Simulation summary

r2SCAN predicts that LaSbF8 (P21/m) has a shear modulus of 14.0 GPa, a modulus of elasticity in tension of 36.6 GPa, a ν of 0.31, a mass density of 4.47 g/cm³, a bulk modulus under hydrostatic loading of 30.4 GPa and a universal anisotropy of 0.46.
r2SCAN gives In2AsSe (R-3m) a shear modulus of 35.8 GPa, a modulus of elasticity in tension of 91.2 GPa, a ν of 0.27, a mass density of 6.70 g/cm³, a bulk modulus under hydrostatic loading of 66.9 GPa and a universal anisotropy of 0.02.